DFT results

At the HSE06 hybrid DFT level, an O vacancy with extra SH, near the a-Al2O3/a-InGaZnO4 interface (z = 0.2 Å into amorphous InGaZnO4, with z = 0 at interface 1) (remark: one site in one model; the passivant doesn't stay bonded at the defect; its depth differs with its charge; this method missed its lab check) shows a 33S isotropic hyperfine interaction at the main spin-bearing atom, charge state +4 of 30.3 MHz.